DFT results

Calculations on chalcopyrite MgSiAs2 (I-42d) (at 1 GPa) with DFT (r2SCAN) yield a lowest zone-center optical phonon frequency (negative if imaginary) of 83.99 cm^-1, a ⟨ε_∞⟩ of 8.646 and a static refractive index n(0) averaged over directions of 2.940.

With DFT-PBEsol, we obtain for Sr2Mg3O5 (Immm) a lowest zone-center optical phonon frequency (negative if imaginary) of -102.5 cm^-1.

With DFT (r2SCAN), we obtain for Cd4SSeTe2 (P-42m, no. 111) (under +2.25% shear between [001] and [100]) a lowest zone-center optical phonon frequency (negative if imaginary) of 39.41 cm^-1.

Calculations on TiNbCSi (Pmm2, no. 25) with PET-MAD-S 1.6 (machine-learned potential) yield a lowest zone-center optical phonon frequency (negative if imaginary) of 100.5 cm^-1.